DFT results

Q: What does DFT-r2SCAN give for N adatom on fcc Cu(111), one per surface cell (slab cell with in-plane area A = 89 Å^2) (remark: not checked against measurements)?
A: The k∥-conserving fraction of electron reflection is 0.43 and the probability of electron reflection into another band is 0.00.

Q: What does DFT-r2SCAN give for bcc W(110) surface with one Ta adatom per surface cell (slab cell with in-plane area A = 114 Å^2) (remark: not checked against measurements)?
A: The k∥-conserving fraction of electron reflection is 0.64 and the probability of electron reflection into another band is 0.22.

Q: What does DFT-r2SCAN give for clean, atomically flat fcc Ir(111) (slab cell with in-plane area A = 102 Å^2) (remark: not checked against measurements)?
A: The k∥-conserving fraction of electron reflection is 1 and the probability of electron reflection into another band is 0.39.

Task: estimate the DFT-r2SCAN result for fcc Rh(111) with one adsorbed Ti atom per cell (100 Å² surface cell) (remark: not checked against measurements).
Answer: k∥-conserving fraction of electron reflection 0.66 and probability of electron reflection into another band 0.39

Task: estimate the DFT-r2SCAN result for NiAl(110) (CsCl structure type) with a single S atom adsorbed per surface supercell (slab cell with in-plane area A = 93 Å^2) (remark: not checked against measurements).
Answer: k∥-conserving fraction of electron reflection 0.69 and probability of electron reflection into another band 0.10

Task: estimate the DFT-r2SCAN result for hcp-Ru(10-10) slab with one Ti atom adsorbed per supercell (slab cut with the second layer 0.78 Å beneath the top one, 92 Å² in-plane cell) (remark: not checked against measurements).
Answer: k∥-conserving fraction of electron reflection 0.65 and probability of electron reflection into another band 0.53

Task: estimate the DFT-r2SCAN result for θ-CuAl$_{2}$(100) (Al-term.) + 1 F(ads) per cell (cleaved so that the top layer lies 1.09 Å above the next layer, (Al), surface cell of 115 Å²) (remark: not checked against measurements; the bare face reconstructs in this cell).
Answer: k∥-conserving fraction of electron reflection 0.69 and probability of electron reflection into another band 0.26